Relaxed structures from a DFT study of the etch step (*N)2(*NH)Si(NH2) + HF(g) + HF(g) → (*N)(*NH)SiF(NH2) + *NH + HF(g) (HF breaking the Si-N back bond (to *N), with a second HF as the proton's relay) on amorphous Si3N4 with 4.3 NH2 and 4.3 NH per nm²

They can include metastable forms, forms that only their symmetry keeps from distorting, and reference structures, such as a clean host or a free molecule. Many lattices were held, and may come from another functional. Learned potentials proposed many of the starting structures, and made any amorphous part.

A slab (2 F, 30 H, 46 N and 31 Si atoms), relaxed in r2SCAN+rVV10 with the first 39 atoms held:
109
Lattice="10.7284 0 0 0.5929 10.8538 0 0 0 25" pbc="T T F"
H 2.188 4.547 6
H 5.754 2.33 6.18
H 10.494 4.261 6.169
H 3.997 7.335 6.398
H 6.981 8.052 6.418
H 3.483 2.948 6.589
H 6.258 10.457 6.727
H 5.228 4.859 6.786
Si 1.007 4.577 6.898
H 1.956 8.568 7.009
H 10.335 1.802 7.179
N 3.734 6.919 7.282
Si 5.192 1.868 7.478
N 3.711 2.662 7.536
N 8.811 6.255 7.483
H 2.967 10.382 7.474
N 5.474 0.144 7.553
H 8.732 0.884 7.606
H 11.187 8.916 7.608
N 0.959 6.191 7.706
Si 7.428 7.49 7.714
N 8.138 0.096 7.828
Si 4.791 5.75 7.882
Si 2.231 7.385 7.867
N 10.335 8.554 8.019
N 1.193 3.546 8.275
Si 10.277 6.88 8.401
N 3.258 10.443 8.433
Si 10.619 2.415 8.501
N 6.178 6.616 8.522
Si 6.697 0.455 8.707
N 6.376 2.136 8.839
Si 2.889 3.427 8.774
Si 9.291 9.658 8.783
Si 8.696 4.95 8.914
N 7.897 8.588 8.904
N 9.094 3.269 8.985
N 3.942 4.813 9.137
N 2.371 7.853 9.543
N 0.55 1.137 9.549
Si 2.272 0.797 9.612
Si 3.48 9.261 9.632
Si 7.494 3.038 9.831
N 9.808 5.95 9.786
N 7.268 4.743 9.88
N 3.083 2.263 9.997
N 4.975 8.631 9.991
Si 6.631 8.926 10.032
Si 6.422 6.205 10.219
N 7.103 10.538 10.337
N 9.648 10.545 10.305
Si 3.916 5.096 10.823
N 3.434 10.566 10.807
Si 10.547 0.249 10.878
Si 1.957 7.067 11.114
N 7.01 7.61 11.098
N 5.007 6.283 11.244
N 2.296 5.337 11.3
N 7.803 2.485 11.469
Si 10.004 5.758 11.457
Si 8.429 10.348 11.498
Si 3.662 2.456 11.617
N 4.655 3.791 11.584
Si 4.711 7.946 11.611
N 0.975 9.665 11.588
N 11.096 7.051 11.76
N 10.488 4.125 11.892
N 3.04 7.992 12.142
N 4.742 1.275 12.249
N 10.527 1.348 12.242
Si 9.459 2.729 12.225
N 8.961 8.879 12.337
Si 4.384 10.702 12.264
Si 1.435 4.271 12.432
N 8.647 6.015 12.45
Si 10.634 8.58 12.423
Si 6.444 1.79 12.548
H 5.095 4.034 12.466
Si 7.91 7.536 12.535
N 2.241 2.724 12.583
N 5.267 9.279 12.588
Si 2.14 9.357 12.839
N 7.389 0.405 12.892
Si 1.319 1.401 13.224
H 8.61 5.508 13.335
N 2.944 10.825 13.311
H 5.771 9.096 13.455
H 7.81 10.657 13.689
N 6.221 2.865 13.859
N 0.851 8.829 13.867
N 9.11 2.804 14.007
N 1.341 4.855 14.046
N 7.089 7.706 14.05
H 6.802 3.634 14.17
H 8.426 2.087 14.254
H 0.634 5.54 14.301
H 5.393 2.76 14.425
H 8.784 3.719 14.432
H 6.612 6.863 14.36
H 10.016 2.506 14.481
H 2.212 5.094 14.503
H 0.884 8.16 14.623
N 0.819 1.821 14.834
H 7.767 7.915 14.78
F 8.167 4.987 15.012
H 1.311 2.618 15.225
H 9.127 5.916 15.237
F 9.852 6.617 15.273
H 0.796 1.051 15.491

A slab (28 H, 46 N and 31 Si atoms), relaxed in r2SCAN+rVV10 with the first 39 atoms held:
105
Lattice="10.7284 0 0 0.5929 10.8538 0 0 0 25" pbc="T T F"
H 2.188 4.547 6
H 5.754 2.33 6.18
H 10.494 4.261 6.169
H 3.997 7.335 6.398
H 6.981 8.052 6.418
H 3.483 2.948 6.589
H 6.258 10.457 6.727
H 5.228 4.859 6.786
Si 1.007 4.577 6.898
H 1.956 8.568 7.009
H 10.335 1.802 7.179
N 3.734 6.919 7.282
Si 5.192 1.868 7.478
N 3.711 2.662 7.536
N 8.811 6.255 7.483
H 2.967 10.382 7.474
N 5.474 0.144 7.553
H 8.732 0.884 7.606
H 11.187 8.916 7.608
N 0.959 6.191 7.706
Si 7.428 7.49 7.714
N 8.138 0.096 7.828
Si 4.791 5.75 7.882
Si 2.231 7.385 7.867
N 10.335 8.554 8.019
N 1.193 3.546 8.275
Si 10.277 6.88 8.401
N 3.258 10.443 8.433
Si 10.619 2.415 8.501
N 6.178 6.616 8.522
Si 6.697 0.455 8.707
N 6.376 2.136 8.839
Si 2.889 3.427 8.774
Si 9.291 9.658 8.783
Si 8.696 4.95 8.914
N 7.897 8.588 8.904
N 9.094 3.269 8.985
N 3.942 4.813 9.137
N 2.371 7.853 9.543
Si 2.262 0.795 9.617
N 0.541 1.136 9.558
Si 3.485 9.262 9.63
Si 7.498 3.028 9.839
N 9.796 5.969 9.782
N 7.276 4.741 9.896
N 3.08 2.26 9.997
N 4.979 8.625 9.997
Si 6.637 8.918 10.038
Si 6.423 6.2 10.215
N 7.102 10.531 10.344
N 9.648 10.521 10.315
Si 3.924 5.09 10.826
N 3.425 10.559 10.811
Si 10.531 0.267 10.899
Si 1.964 7.062 11.102
N 7.034 7.59 11.098
N 5.012 6.283 11.249
N 2.299 5.337 11.283
Si 10.028 5.746 11.438
N 7.794 2.456 11.458
Si 8.427 10.337 11.508
Si 3.654 2.449 11.623
N 4.641 3.788 11.599
Si 4.7 7.945 11.612
N 0.964 9.675 11.607
N 10.508 4.113 11.787
N 11.107 7.047 11.753
N 3.034 7.986 12.144
N 4.739 1.269 12.252
N 10.501 1.357 12.264
Si 9.446 2.757 12.274
Si 4.374 10.705 12.269
Si 1.427 4.236 12.365
Si 10.637 8.571 12.419
N 8.96 8.859 12.371
Si 6.457 1.771 12.546
H 5.118 4.001 12.473
N 8.735 6.031 12.522
Si 7.916 7.512 12.541
N 2.219 2.703 12.575
N 5.259 9.276 12.587
Si 2.139 9.358 12.838
N 7.39 0.384 12.897
H 8.504 5.298 13.182
Si 1.28 1.391 13.266
N 2.938 10.817 13.325
H 5.77 9.119 13.45
H 7.896 10.679 13.734
N 6.23 2.899 13.818
N 9.085 3.189 13.924
N 0.859 8.793 13.869
N 1.296 4.845 13.995
N 7.024 7.633 14.03
H 0.929 5.79 14.053
H 7.069 3.321 14.205
H 6.376 6.878 14.231
H 9.852 3.746 14.296
H 8.979 2.382 14.532
H 5.52 2.696 14.506
H 2.162 4.809 14.522
H 0.963 8.129 14.623
H 7.615 7.767 14.843
N 0.861 1.674 14.906
H 0.798 2.638 15.208
H 1.412 1.136 15.56

A slab (2 F, 30 H, 46 N and 31 Si atoms), relaxed in r2SCAN+rVV10 with the first 39 atoms held:
109
Lattice="10.7284 0 0 0.5929 10.8538 0 0 0 25" pbc="T T F"
H 2.188 4.547 6
H 5.754 2.33 6.18
H 10.494 4.261 6.169
H 3.997 7.335 6.398
H 6.981 8.052 6.418
H 3.483 2.948 6.589
H 6.258 10.457 6.727
H 5.228 4.859 6.786
Si 1.007 4.577 6.898
H 1.956 8.568 7.009
H 10.335 1.802 7.179
N 3.734 6.919 7.282
Si 5.192 1.868 7.478
N 3.711 2.662 7.536
N 8.811 6.255 7.483
H 2.967 10.382 7.474
N 5.474 0.144 7.553
H 8.732 0.884 7.606
H 11.187 8.916 7.608
N 0.959 6.191 7.706
Si 7.428 7.49 7.714
N 8.138 0.096 7.828
Si 4.791 5.75 7.882
Si 2.231 7.385 7.867
N 10.335 8.554 8.019
N 1.193 3.546 8.275
Si 10.277 6.88 8.401
N 3.258 10.443 8.433
Si 10.619 2.415 8.501
N 6.178 6.616 8.522
Si 6.697 0.455 8.707
N 6.376 2.136 8.839
Si 2.889 3.427 8.774
Si 9.291 9.658 8.783
Si 8.696 4.95 8.914
N 7.897 8.588 8.904
N 9.094 3.269 8.985
N 3.942 4.813 9.137
N 2.371 7.853 9.543
N 0.546 1.138 9.55
Si 2.267 0.796 9.615
Si 3.485 9.259 9.63
Si 7.491 3.039 9.838
N 9.805 5.952 9.787
N 7.27 4.746 9.882
N 3.076 2.262 10.001
N 4.979 8.638 10.011
Si 6.638 8.921 10.038
Si 6.425 6.207 10.22
N 7.101 10.538 10.339
N 9.645 10.54 10.304
Si 3.927 5.084 10.824
N 3.418 10.557 10.811
Si 10.532 0.269 10.878
Si 1.973 7.047 11.101
N 7.015 7.605 11.104
N 5.007 6.279 11.236
N 2.304 5.324 11.295
N 7.793 2.497 11.475
Si 10.002 5.748 11.457
Si 8.422 10.346 11.5
Si 3.663 2.452 11.622
N 4.661 3.784 11.589
Si 4.725 7.935 11.625
N 0.961 9.68 11.59
N 11.109 7.045 11.732
N 10.49 4.117 11.877
N 3.036 7.979 12.145
N 4.738 1.262 12.235
Si 9.441 2.735 12.239
N 10.515 1.352 12.25
N 8.96 8.876 12.329
Si 4.38 10.7 12.262
Si 1.432 4.263 12.422
Si 10.622 8.562 12.353
H 5.107 4.021 12.472
N 8.697 6.042 12.495
Si 6.442 1.782 12.573
N 2.244 2.722 12.597
Si 7.903 7.532 12.561
N 5.267 9.275 12.603
Si 2.15 9.36 12.798
N 7.378 0.387 12.879
Si 1.301 1.409 13.238
H 8.521 5.473 13.336
N 2.932 10.817 13.31
H 5.575 9.07 13.547
H 8.098 10.787 13.773
N 6.193 2.824 13.887
N 0.839 8.785 13.857
N 9.097 2.877 14.006
N 1.31 4.909 14.012
N 7.063 7.575 14.06
H 6.741 3.628 14.212
H 0.521 5.502 14.229
H 8.532 2.085 14.317
H 5.351 2.691 14.426
H 8.606 3.783 14.376
H 10.03 2.734 14.476
H 2.14 5.238 14.488
H 7.111 6.674 14.545
H 0.994 7.995 14.475
H 7.355 8.302 14.702
H 10.784 9.823 14.651
N 0.791 1.838 14.826
F 7.818 4.883 14.764
F 10.218 10.5 15.143
H 0.36 1.088 15.361
H 1.466 2.349 15.378

A slab (28 H, 46 N and 31 Si atoms), relaxed in r2SCAN+rVV10 with the first 39 atoms held:
105
Lattice="10.7284 0 0 0.5929 10.8538 0 0 0 25" pbc="T T F"
H 2.188 4.547 6
H 5.754 2.33 6.18
H 10.494 4.261 6.169
H 3.997 7.335 6.398
H 6.981 8.052 6.418
H 3.483 2.948 6.589
H 6.258 10.457 6.727
H 5.228 4.859 6.786
Si 1.007 4.577 6.898
H 1.956 8.568 7.009
H 10.335 1.802 7.179
N 3.734 6.919 7.282
Si 5.192 1.868 7.478
N 3.711 2.662 7.536
N 8.811 6.255 7.483
H 2.967 10.382 7.474
N 5.474 0.144 7.553
H 8.732 0.884 7.606
H 11.187 8.916 7.608
N 0.959 6.191 7.706
Si 7.428 7.49 7.714
N 8.138 0.096 7.828
Si 4.791 5.75 7.882
Si 2.231 7.385 7.867
N 10.335 8.554 8.019
N 1.193 3.546 8.275
Si 10.277 6.88 8.401
N 3.258 10.443 8.433
Si 10.619 2.415 8.501
N 6.178 6.616 8.522
Si 6.697 0.455 8.707
N 6.376 2.136 8.839
Si 2.889 3.427 8.774
Si 9.291 9.658 8.783
Si 8.696 4.95 8.914
N 7.897 8.588 8.904
N 9.094 3.269 8.985
N 3.942 4.813 9.137
N 2.371 7.853 9.543
Si 2.261 0.794 9.618
N 0.538 1.136 9.561
Si 3.487 9.26 9.627
Si 7.497 3.029 9.837
N 9.799 5.965 9.785
N 7.272 4.739 9.889
N 3.071 2.263 10.003
N 4.979 8.623 9.997
Si 6.638 8.916 10.039
Si 6.424 6.198 10.215
N 7.1 10.53 10.344
N 9.644 10.52 10.315
Si 3.917 5.096 10.824
N 3.429 10.557 10.806
Si 10.524 0.267 10.897
Si 1.961 7.067 11.098
N 7.038 7.588 11.096
N 5.012 6.282 11.248
N 2.29 5.344 11.266
Si 10.037 5.742 11.445
N 7.791 2.459 11.457
Si 8.423 10.338 11.51
Si 3.645 2.449 11.63
N 4.624 3.793 11.604
Si 4.699 7.942 11.613
N 0.966 9.681 11.608
N 10.53 4.11 11.806
N 11.108 7.054 11.754
N 3.032 7.987 12.147
N 4.74 1.27 12.245
N 10.479 1.355 12.268
Si 9.44 2.778 12.274
Si 4.381 10.703 12.26
Si 1.453 4.261 12.394
Si 10.636 8.574 12.418
N 8.958 8.863 12.372
Si 6.452 1.777 12.539
H 5.092 4.014 12.479
N 8.719 6.015 12.5
Si 7.922 7.505 12.537
N 2.217 2.697 12.599
N 5.265 9.274 12.583
Si 2.143 9.365 12.838
N 7.386 0.391 12.899
Si 1.263 1.388 13.235
H 8.616 5.339 13.251
N 2.949 10.826 13.313
H 5.762 9.11 13.454
H 7.841 10.664 13.716
N 6.21 2.892 13.816
N 9.039 3.224 13.909
N 0.856 8.809 13.873
N 1.442 4.983 13.962
H 1.662 5.967 14.031
N 7.042 7.632 14.034
H 6.98 3.441 14.171
H 6.425 6.857 14.255
H 9.876 3.564 14.38
H 8.672 2.458 14.465
H 5.453 2.75 14.466
H 0.947 8.134 14.619
H 1.857 4.454 14.715
H 7.64 7.799 14.835
N 0.777 1.76 14.85
H 10.669 1.268 15.142
H 1.503 1.55 15.526
